| Crystal | Space group | System | Functional | Result |
|---|---|---|---|---|
| A15 Nb₃Ga | Pm3̄n, cubic | - | SCAN | density of states within about 0.4 eV of the Fermi energy 1.163 states/eV per atom |
| Zn₅S₄Te | I4̄, tetragonal | - | HSE06 | V/N 22 Å3/atom |
| Mo6SbAs | Pm-3 | - | HSE06 | ΔEf 0.0 eV per atom |
| Hf₄SSe₆Te | Cm, monoclinic | nanosheet, thickness 1 layer | r2SCAN+D3(BJ)-ATM | valence band maximum below the vacuum level 5.4 eV |
| VNbO₄ | C2/c, monoclinic | Pb incorporated on the vanadium sublattice (Pb_V), 1/4 substitution | TASK | total magnetization of the cell 5 μ_B; maximum local spin moment 1.941 μ_B |
| YIrO4 | P21/c | S substituting for O (site 1 of 4), 1 in 32 | MACE-MPA-0 (machine-learned potential) | substitution energy E_sub 3.0 eV |
| YZrZn₂ | P4/mmm, tetragonal | - | MACE-MPA-0 (machine-learned potential) | minimum optical phonon frequency ω_min at the Γ point (imaginary modes negative) 95.03 cm⁻¹ |
| HfRh₄Ga₃ | P4/mmm, tetragonal | Si incorporated on the Ga sublattice (SiGa) (site 2 of 3), 1/12 substitution | r2SCAN | lattice parameter a 4.173 Å; lattice constant c 6.602 Å; doped-site bond distance d_avg, averaged over the 14 nearest neighbours 2.844 Å; relative change in mean atomic volume -0.241 % |